Calculations on polar orthorhombic Hf0.5Zr0.5O2 with C substituting for 12.5% of the cations (unstressed, disorder represented by a single Hf14Zr14C4O64 quasirandom cell) with HSE06 hybrid DFT (remark: not checked against measurements) yield an a-axis lattice constant of 5.284 Å, a b of 5.046 Å and a unit-cell dimension along the c axis of 5.093 Å.

With r²SCAN+rVV10, we obtain for AlMe3 adsorbed on hydroxylated monoclinic HfO2(-111), with 2.3 terminal OH, 2.3 bridging OH and 2.3 H2O per nm² (adsorbed as the whole molecule, 0.76 per square nanometre) (remark: not checked against measurements; counts from the monomer, though the vapour can be largely dimers; a bond of the surface opens) an energy of adsorption, negative when adsorption is favorable of -1.65 eV.

With r²SCAN+rVV10, we obtain for HfO2:Al,Nb (3.12 and 3.12 cat%, respectively) in the monoclinic P21/c phase (unstressed, disorder represented by a single Hf30AlNbO64 quasirandom cell) a density (ρ) of 9.912 g/cc and an effective polar phonon wavenumber of 344 cm⁻¹.

Calculations on the gas-phase reaction WCl5(OiPr) → WCl5 + OiPr with a collision-limit estimate on r²SCAN-D4//PBE0-D3(BJ) (remark: not checked against measurements; spin-orbit coupling is treated only roughly) yield a log10(k∞,max/s⁻¹) at 200 °C of -13.0, a log10(k∞,max/s⁻¹) at 300 °C of -7.4 and a log10(k∞,max/s⁻¹) at 400 °C of -3.4.

Calculations on Hf in place of one Ni atom 1.7 Å below the Ni/Si-terminated NiSi(111) surface (axes b < a < c, Hf relaxes off the site) with rev-vdW-DF2 (remark: this method missed its lab check on pure metals; a host atom moved far off its site; reference state: metastable, as a structure with a displaced host atom lies lower) yield a segregation energy relative to the equivalent site 4.0 Å below the surface (negative if this site is favored) of -1.02 eV.

Calculations on the reaction O-H* + HfCl4 → O-HfCl3* + HCl at a full inhibitor layer of aniline (bound by aniline + OH* → C6H6N* + H2O; 3.6 per nm²), less one molecule per cell, on (0001) surface of wurtzite CoO bearing 5.7 bridging OH groups per square nanometre, representing cobalt native oxide (cell footprint 1.40 nm²) with rev-vdW-DF2//r²SCAN+rVV10 (remark: not checked against measurements; from a constrained structure, not a true saddle; the true top may be higher; this method nearly closes the oxide's gap) yield a saddle-point energy relative to the isolated reactants of -1.57 eV, an activation barrier relative to the adsorbed state of 0.80 eV and a shift of the transition-state energy by the inhibitor, inhibited less uninhibited surface, each at its best site of 0.49 eV.

With r2SCAN meta-GGA, we obtain for an O atom (bonded to 1 In, 1 Ga and 1 Zn at 1.83 to 2.08 Å) in non-crystalline InGaZnO4 formed by cooling at 3 kelvin per picosecond (sample 7, generated by quenching, no defect introduced) (remark: such values missed their lab check; a learned potential made the glass) an electric quadrupole coupling constant C_Q of the O-17 nucleus of 5.78 MHz and a η_Q of 0.31.

With r²SCAN+rVV10, we obtain for P_Mo in free-standing monolayer 2H-MoTe2 (remark: such values missed their lab check) a trap level E_t − E_v (-1/-2) of 1.73 eV, a trap depth E_c − E_t (-1/-2) of -0.55 eV and a CTL (-1/-2) w.r.t. vacuum of -3.35 eV.

Calculations on an H atom (neighbours Ga at 1.55 Å (which has 3 O); nearest O at 2.58 and 2.84 Å) at an O vacancy holding one H (charge 0; as H on metal; the missing O was bonded to 3 Ga; nearest metals Ga at 1.7 Å, Ga at 2.0 Å, Ga at 2.1 Å, Ga at 3.4 Å and Ga at 3.6 Å) in amorphous In-Ga-Zn-O (In:Ga:Zn = 1:3:2) with LAK on r²SCAN geometries (remark: not checked against measurements; a learned potential made the glass; this form is never the stable one in HSE06) yield a ¹H a_iso of 57.3 MHz, a ¹H hyperfine coupling tensor principal component (smallest in magnitude) of 50.5 MHz, an A_mid(¹H) (hyperfine principal value of intermediate magnitude) of 50.9 MHz and a ¹H A-tensor principal value (largest by absolute value) of 70.6 MHz.

Calculations on aqueous [Cu(NO3)2(H2O)2]⁻ (tetrahedral, singlet, ligand bound by 2 O; ligand, in any protonation state: nitrate) with ωB97M-V/SMD//B3LYP-D4 with 12 explicit outer waters yield a total charge on the outer waters from IAO population analysis of -0.22 e.

With r²SCAN+rVV10 on rescaled rev-vdW-DF2 geometries, we obtain for the Al3Sc(111) slab with one Ta atom substituted at the Sc site 0.2 Å below its Al/Sc-terminated surface (remark: the same calculation in rev-vdW-DF2 missed its lab check on pure metals) a substitutional formation energy E_form (Ta supplied by solid tantalum, Sc removed to solid scandium) of 0.50 eV and a segregation energy relative to the equivalent site 4.9 Å below the surface (negative if this site is favored) of -0.37 eV.

Calculations on I2 adsorbed on Si-terminated NiSi2(111) with detailed balance with unit sticking on r²SCAN+rVV10//rev-vdW-DF2 (remark: the same calculation in rev-vdW-DF2 missed its lab check on binding energies) yield a log10 of the desorption rate constant in s⁻¹ at 200 °C of 5.8, a log10 of the desorption rate constant in s⁻¹ at 300 °C of 7.4 and a log10 of the desorption rate constant in s⁻¹ at 400 °C of 8.5.

Calculations on the elementary step *Al(CH3CH(CH2)CH3)3Br → *Al(CH3CH(CH2)CH3)3 + *Br over the Al-terminated Al3Ta (110) facet with rev-vdW-DF2 (remark: this method puts whole depositions too far uphill) yield an energy change of the surface reaction, each species adsorbed on its own of -0.01 eV.

Calculations on a perovskite (SrTiO3)_4 cell with 1 Sr missing and Nb occupying 2 of the Ti positions (most stable configuration found, fully relaxed cell, C2 symmetry) with r²SCAN+rVV10 (remark: not checked against measurements) yield a maximum oxygen offset with respect to its site in the ideal structure of 0.22 Å.

With r²SCAN+rVV10//rev-vdW-DF2, we obtain for the reaction NH3* + O* → NH2* + OH* on Ir(111) precovered with 7.8 O per nm² (1.03 nm² cell) (remark: the same calculation in rev-vdW-DF2 missed its lab check on clean surfaces' barriers) an E_act vs. separately adsorbed reactants of 0.89 eV, a transition-state energy relative to the separately adsorbed products of 0.04 eV and a ΔE_TS relative to the clean surface (gas-phase reference for both) of 0.77 eV.

With rev-vdW-DF2 on r²SCAN+rVV10 geometries, we obtain for one Ne atom on free-standing monolayer 1H-MoS2 with one S vacancy in the upper face (remark: r2SCAN+rVV10 missed its lab check on the few such cases measured) an adsorption energy (in its physisorption well on the upper side, negative if bound) of -0.052 eV.

Calculations on Sb at the Mo position in 2H-molybdenum diselenide with DD-RSH-CAM yield a Sb–Se nearest-neighbour bond length for charge -2 of 2.66 Å and an off-center displacement of Sb (charge state -2) of 0.05 Å.

With RPBE on rescaled rev-vdW-DF2 geometries, we obtain for C in place of one Si atom 5.4 Å below the Si-terminated C49-TiSi2(021) surface (axes a < c < b) (remark: the same calculation in rev-vdW-DF2 missed its lab check on pure metals; the real surface would probably be partly covered by its own adatoms) a ΔE for host + CH4(g) → host with C in place of one Si + 2 H2(g) + Si(s) of 3.28 eV.

Calculations on a Ga atom (bonded to 4 O; 3.82 Å from the defect) at interstitial H (charge -1; as a hydroxyl; nearest metals Ga at 2.4 Å, Zn at 2.4 Å, Ga at 2.7 Å, Ga at 2.9 Å and Ga at 2.9 Å) in gallium zinc oxide (amorphous, 2 Ga per 1 Zn) with LAK on r²SCAN geometries (remark: such values missed their lab check; a learned potential made the glass; metals trap two of the electrons, and in HSE06 such forms are almost never as stable as charge +1; includes a lasting rearrangement of the glass) yield a gallium-71 quadrupolar coupling C_Q of 15.9 MHz.

With binary-encounter-Bethe (BEB) theory on Hartree-Fock orbitals with an ωB97M-V threshold, we obtain for gaseous Ir(allyl) (name: (allyl)iridium) (remark: not checked against measurements; Hartree-Fock's electronic state may differ from DFT's) a 50 eV total electron ionisation (EI) cross-section of 15.4 Å², a 70 eV total electron ionisation (EI) cross-section of 15.8 Å², a 100 eV total electron ionisation (EI) cross-section of 15.2 Å², a 200 eV total electron ionisation (EI) cross-section of 11.9 Å², a 500 eV total electron ionisation (EI) cross-section of 6.97 Å² and a 1000 eV total electron ionisation (EI) cross-section of 4.21 Å².

With HSE06 hybrid DFT, we obtain for one Cl atom replacing one O atom in amorphous In-Ga-Zn oxide (In:Ga:Zn atomic ratio 2:2:1) (mean over sites, Fermi level at the conduction band minimum, against ½Cl2 and ½O2) (remark: a learned potential made the glass; not checked against measurements) a formation energy of the defect in the +1 charge state of 2.00 eV.

Calculations on the reaction O-Zr(NMe2)3* → O-Zr(NMe2)(NMeCH2)* + HNMe2 (hydrogen transfer between ligands; following O-H* + Zr(NMe2)4 → O-Zr(NMe2)3* + HNMe2; the grafted Zr is bonded to one O and one OH of the surface) on α-cristobalite SiO2(101) with 4.9 single silanols per nm² (1.63 nm² cell) with ωB97M-V//r²SCAN+rVV10 (remark: not checked against measurements; other bonds change too) yield a reaction energy including product desorption of 0.75 eV, a reaction energy ΔE before by-product desorption, products adsorbed of 0.22 eV and an energy needed to release the adsorbed product into the gas phase of 0.53 eV.

With r²SCAN+rVV10//PBE0-D3(BJ), we obtain for the gas-phase reaction Ni(iPr-dad)2 → Ni(CH3CH(CH3)NCHCHNCHCH3)(iPr-dad) + CH3 (iPr-dad: 1,4-diisopropyl-1,4-diazabutadiene) (remark: not checked against measurements; a ground state's spin is unsure) a reaction enthalpy at 298 K of 203.7 kJ mol⁻¹.

Calculations on Ni(EtCp)2 adsorbed on Al/Ni-terminated NiAl(110) with rev-vdW-DF2 yield a maximum C-C bond length within the adsorbate of 1.53 Å and a longest Ni-C bond length in the adsorbate of 2.16 Å.